First-principles data

Ba5SnBi2 (Pnma) was studied in hybrid DFT (HSE06), where its calculated band gap equals 0.75 eV.
Within DFT (r2SCAN), InSr3N3 (#176) is found to have a bulk elastic modulus of 68 GPa.
Zr3Pd2Zn (P4mm) was studied in DFT (r2SCAN), where its mean net atomic charge of Zr from Bader analysis equals 1.05 e, its mean net atomic charge of Pd from Bader analysis equals -1.28 e and its mean net atomic charge of Zn from Bader analysis equals -0.35 e.
Within r2SCAN shifted to the HSE06 gap, davanite (TiK2Si6O15) is found to have a direct absorption edge (α = 1 μm⁻¹) of 5.47 eV, a calculated energy difference ΔE (absorption onset minus band gap) of 0.20 eV, a direct absorption edge (α = 10 μm⁻¹) of 5.81 eV, a direct-transition absorption coefficient α(589 nm) of 0.00 per μm and an ideal solar cell efficiency η (thickness L = 0.5 μm, direct absorption) of 0.0 %.
Within DFT (r2SCAN), NiB (#19) is found to have an unscreened plasma frequency of 3.41 eV, a r.m.s. Fermi speed of 2.94 ×10⁵ m/s, a ρλ of 13.1 ×10⁻¹⁶ Ω m², a minimum plasma frequency of 2.99 eV, a plasma frequency along the direction where it is highest of 3.70 eV and a ρλ product along the best axis of 10.4 ×10⁻¹⁶ Ω m².
CuAu2Zn (P4/mmm) was studied in DFT (r2SCAN), where its DOS(EF) (with SOC) equals 0.29 per eV per atom.
YLaAs2 (#166) was studied in r2SCAN+rVV10, where its formation enthalpy equals -1.82 eV/atom.
BaNiIrO6 (P312) was studied in r2SCAN+U, where its atomic volume equals 14.2 Å^3/atom.